| Compound | Space group | Method | Result |
|---|---|---|---|
| Zn2AgBO4 | I-42m | r²SCAN | electrons per atom (filled shells, Ag 4d) 9.9; band centre from the valence band top (filled shells, Ag 4d) -2.47 eV; electrons per atom (filled shells, Zn 3d) 9.9; band centre from the valence band top (filled shells, Zn 3d) -5.60 eV; electrons per atom (filled shells, B 2p) 1.0; band centre from the valence band top (filled shells, B 2p) -6.37 eV |
| PuLa2Rb3Se6 | C2/m | r2SCAN+rVV10 | electrons per atom (filled shells, Rb 4p) 6.0; band centre from the valence band top (filled shells, Rb 4p) -11.12 eV; electrons per atom (filled shells, La 5d) 1.7; electrons per atom (filled shells, La 4f) 0.2; band centre from the valence band top (filled shells, La 4f) -1.61 eV; electrons per atom (filled shells, Pu 6d) 2.0 |
| CsGaSe2O8 | P-3 | r²SCAN | electrons per atom (filled shells, Se 4p) 1.4; band centre from the valence band top (filled shells, Se 4p) -5.17 eV; electrons per atom (filled shells, O 2p) 4.9; band centre from the valence band top (filled shells, O 2p) -2.04 eV |
| Cs4PoO5 | I4 | r²SCAN | electrons per atom (filled shells, Cs 5p) 5.9; band centre from the valence band top (filled shells, Cs 5p) -7.47 eV; electrons per atom (filled shells, Po 6p) 1.5; band centre from the valence band top (filled shells, Po 6p) -3.74 eV; electrons per atom (filled shells, O 2p) 5.1; band centre from the valence band top (filled shells, O 2p) -1.30 eV |
| CaAu2ZnGa | I-4m2 | r²SCAN | electrons per atom (filled shells, Au 5d) 9.7; band centre from the Fermi level (filled shells, Au 5d) -5.10 eV; electrons per atom (filled shells, Zn 3d) 10; band centre from the Fermi level (filled shells, Zn 3d) -7.66 eV; electrons per atom (filled shells, Ga 4s) 1.6; band centre from the Fermi level (filled shells, Ga 4s) -6.36 eV |
| KNd2NbO6 | C2/m | r²SCAN | electrons per atom (filled shells, K 3p) 5.9; band centre from the valence band top (filled shells, K 3p) -11.98 eV; electrons per atom (filled shells, Nd 5d) 1.2; band centre from the valence band top (filled shells, Nd 5d) -2.27 eV; electrons per atom (filled shells, Nb 4d) 2.6; band centre from the valence band top (filled shells, Nb 4d) -3.32 eV |
| AlCuMg | Cmcm | r²SCAN | electrons per atom (filled shells, Cu 3d) 9.8; band centre from the Fermi level (filled shells, Cu 3d) -3.98 eV; electrons per atom (filled shells, Al 3p) 3.1; band centre from the Fermi level (filled shells, Al 3p) -3.76 eV |
| ordered CuTe0.5Se0.25S0.25 | I-42m | r²SCAN | electrons per atom (filled shells, Se 4p) 4.8; band centre from the Fermi level (filled shells, Se 4p) -3.13 eV; electrons per atom (filled shells, S 3p) 4.9; band centre from the Fermi level (filled shells, S 3p) -3.61 eV |
| Zr2AsSe6 | C2/m | r2SCAN+rVV10 | electrons per atom (filled shells, Zr 4d) 2.7; electrons per atom (filled shells, As 4s) 1.8; band centre from the Fermi level (filled shells, As 4s) -10.53 eV; electrons per atom (filled shells, As 4p) 2.7; electrons per atom (filled shells, Se 4p) 4.4; band centre from the Fermi level (filled shells, Se 4p) -2.20 eV |
| SbCl3F2 | I4 | r2SCAN+rVV10 | electrons per atom (filled shells, F 2p) 5.6; band centre from the valence band top (filled shells, F 2p) -3.64 eV |
| elpasolite CrKRb2F6 | - | r2SCAN+U | electrons per atom (filled shells, F 2p) 5.7; band centre from the valence band top (filled shells, F 2p) -3.43 eV |
| Co3FeSb12 | R-3 | r²SCAN | electrons per atom (filled shells, Sb 5p) 3.3; band centre from the Fermi level (filled shells, Sb 5p) -3.10 eV |
| Ga5PdSc3 | P-62m | r²SCAN | electrons per atom (filled shells, Ga 4p) 2.4; band centre from the Fermi level (filled shells, Ga 4p) -3.30 eV |
| C7H13NO4 | Pc | r2SCAN+rVV10 | electrons per atom (filled shells, C 2p) 2.6; band centre from the valence band top (filled shells, C 2p) -5.08 eV; electrons per atom (filled shells, H 1s) 0.6; band centre from the valence band top (filled shells, H 1s) -4.98 eV; electrons per atom (filled shells, O 2p) 4.5; band centre from the valence band top (filled shells, O 2p) -3.16 eV |
| AgPd3S | Pma2 | r²SCAN | electrons per atom (filled shells, Pd 4d) 9.3; band centre from the Fermi level (filled shells, Pd 4d) -2.74 eV; electrons per atom (filled shells, Ag 4d) 9.9; band centre from the Fermi level (filled shells, Ag 4d) -3.92 eV; electrons per atom (filled shells, S 3p) 4.4; band centre from the Fermi level (filled shells, S 3p) -5.79 eV |
| InCu3Ca2 | Fmmm | r²SCAN | electrons per atom (filled shells, Cu 3d) 9.8; band centre from the Fermi level (filled shells, Cu 3d) -2.86 eV; electrons per atom (filled shells, In 5s) 1.6; band centre from the Fermi level (filled shells, In 5s) -5.67 eV; electrons per atom (filled shells, In 5p) 3.1; band centre from the Fermi level (filled shells, In 5p) -1.99 eV |
| HfAc3K3S8 | R-3m | r2SCAN+rVV10 | electrons per atom (filled shells, K 3p) 6.0; band centre from the valence band top (filled shells, K 3p) -12.42 eV; electrons per atom (filled shells, Ac 6d) 1.7; electrons per atom (filled shells, Ac 5f) 0.5; band centre from the valence band top (filled shells, Ac 5f) -1.94 eV; electrons per atom (filled shells, Hf 5d) 2.5 |
| Y4PS3 | Pm-3m | r²SCAN | electrons per atom (filled shells, Y 4d) 2.1; electrons per atom (filled shells, P 3p) 4.0; band centre from the Fermi level (filled shells, P 3p) -3.57 eV; electrons per atom (filled shells, S 3p) 4.7; band centre from the Fermi level (filled shells, S 3p) -5.49 eV |
| LaCaON | P4/mmm | r²SCAN | electrons per atom (filled shells, La 5d) 1.5; band centre from the valence band top (filled shells, La 5d) -2.61 eV; electrons per atom (filled shells, La 4f) 0.2; band centre from the valence band top (filled shells, La 4f) -1.93 eV; electrons per atom (filled shells, O 2p) 5.1; band centre from the valence band top (filled shells, O 2p) -3.61 eV |
| C6H5BrN2O | P2_1/c | r2SCAN+rVV10 | electrons per atom (filled shells, N 2p) 3.9; band centre from the valence band top (filled shells, N 2p) -4.43 eV; electrons per atom (filled shells, Br 4p) 5.1; band centre from the valence band top (filled shells, Br 4p) -1.99 eV |
| C6H4Cl3CsN2O3 | P21/m | r2SCAN+rVV10 | electrons per atom (filled shells, N 2p) 3.8; band centre from the valence band top (filled shells, N 2p) -5.06 eV; electrons per atom (filled shells, H 1s) 0.4; band centre from the valence band top (filled shells, H 1s) -7.64 eV; electrons per atom (filled shells, Cl 3p) 5.0; band centre from the valence band top (filled shells, Cl 3p) -3.77 eV |
| Pd5YSi2 | Immm | r²SCAN | electrons per atom (filled shells, Y 4d) 1.9; band centre from the Fermi level (filled shells, Y 4d) -2.71 eV; electrons per atom (filled shells, Pd 4d) 9.3; band centre from the Fermi level (filled shells, Pd 4d) -3.68 eV; electrons per atom (filled shells, Si 3p) 2.8; band centre from the Fermi level (filled shells, Si 3p) -4.29 eV |
| BaMnCr2O8 | P-3m1 | r2SCAN+U | electrons per atom (filled shells, O 2p) 4.8; band centre from the valence band top (filled shells, O 2p) -3.32 eV |
| BaLa3B4O12 | R32 | r²SCAN | electrons per atom (filled shells, B 2p) 1.0; band centre from the Fermi level (filled shells, B 2p) -3.95 eV; electrons per atom (filled shells, O 2p) 4.8; band centre from the Fermi level (filled shells, O 2p) -2.39 eV |